Computed values

Within r²SCAN+rVV10, H-adsorbed Rh(100) (θ = 0.9 H/nm², initially adsorbate-free surface) (1.15 nm² cell) (remark: its electronic state is in doubt; this method missed its lab check on level shifts) is found to have a surface work function of 5.24 eV and a work function change relative to the unmodified surface of 0.04 eV.